Computed values

## AgCl4Cs2F2Tl (I4/mmm)
SevenNet-l3i5+D3(BJ) (machine-learned potential) results
highest zone-centre vibration of the computed cell: 308.9 cm⁻¹

## TiAu5 (Cmmm), at 20 GPa
r2SCAN results
longest distance from Ti to its first shell of neighbours: 2.819 Å
change in volume: -9.558 %

## H2INaS (Pmma)
PBEsol results
lowest optical phonon at the zone centre (negative if imaginary): 41.42 cm⁻¹
mean electronic relative permittivity: 3.245
long-wavelength refractive index (mean over directions): 1.802

## AuInTe4 (C2/m)
PBEsol results
lattice constant a: 12.90 Å
lattice constant b: 4.219 Å
lattice constant c: 7.282 Å
density: 8.269 g/cm³
mean distance to the nearest neighbour: 2.819 Å
β of the conventional cell: 123.6 °

## AgBr3I2Tl4 (C2/m)
PET-MAD-S 1.6 (machine-learned potential) results
volume: 37.0 Å³ per atom

## Ag2CdGeSSeTe2 (Cm)
r2SCAN results
remark: without LO-TO splitting
highest zone-center phonon: 323 cm⁻¹

## BaZn2Si (R-3m), on the lattice of BaCu2Si
r2SCAN+rVV10 results
density of states within about 0.2 eV of the Fermi level: 0.514 states/eV per atom
mean Fermi velocity: 5.297 10⁵ m/s

## ThSi2-type yttrium disilicide, (110) biaxial strain, ε = +1.5%
HSE06 results
calculated band gap: 0.00 eV
experiment: unstrained YSi2 (phase not stated): band gap 0 eV (metallic, no gap)

## Zr4VCr3Ge4 (C2/m)
r2SCAN results
remark: doubtful
magnetic moment: 0.05 μB per atom

## Li2NaRh3Sn3Zr3 (Imm2), under an applied pressure of 12 GPa
PBEsol+DMFT results
calculated band gap: 1.43 eV

## AuSbSn2 (R-3m), (0001) biaxial strain, ε = +3%
AM05 results
density of states within about 0.2 eV of the Fermi level: 0.452 states/eV per atom
mean Fermi velocity: 9.203 10⁵ m/s
energy relative to the unstrained cell: 5.278 meV/atom
mean in-plane stress, positive in tension: 1.310 GPa

## Cu3Ir (Pm-3m)
HSE06 results
Poisson's ratio (Hill average): 0.380
longitudinal speed of sound in a polycrystal: 4.461 km/s
transverse speed of sound in a polycrystal: 1.966 km/s
elastic Debye temperature: 285.2 K

## Ag2InGaS4 (I-4)
HSE06 results
calculated smallest direct gap: 1.853 eV

## TiSiO4 (titanium orthosilicate) (F-43m)
PBEsol results
static dielectric constant: 4.9
experiment: Ti0.5Si0.5O2 (alloy): static permittivity 23 (sol-gel film calcined at 600 C, 0.5 kHz to 13 MHz, approximate)

## NbS3TaTe (P3m1), in the NbVS3Te lattice
rVV10 results
remark: without LO-TO splitting
highest zone-center phonon: 369 cm⁻¹

## AgCuScSn (F-43m)
SevenNet-l3i5 (machine-learned potential) results
volume: 18.5 Å³ per atom

## GeSi2Sn (P3m1), (10-10) biaxial strain, ε = -1%
SCAN+rVV10 results
density of states within about 0.2 eV of the Fermi level: 0.092 states/eV per atom

## GeSi3Ti4Y4 (I4mm)
PET-OMat-S (machine-learned potential) results
formation energy: -0.69 eV per atom

## AgGaTe4Zn2 (I-42m)
HSEsol+SOC results
calculated band gap: 1.28 eV

## CrMn2Ni (Fm-3m)
r2SCAN results
volume: 14.0 Å³ per atom

## S2SnTe2W (C2)
r2SCAN results
lowest optical phonon at the zone centre (negative if imaginary): 24.08 cm⁻¹

## Au2Ga2Zn (P-3m1)
r2SCAN results
remark: without LO-TO splitting
highest zone-center phonon: 201 cm⁻¹

## Cd2Zn2Se3Te (Cm)
PBEsol results
remark: without LO-TO splitting
highest zone-center phonon: 212 cm⁻¹

## MgOScY2 (P4/mmm)
SevenNet-0 (machine-learned potential) results
bulk modulus: 80 GPa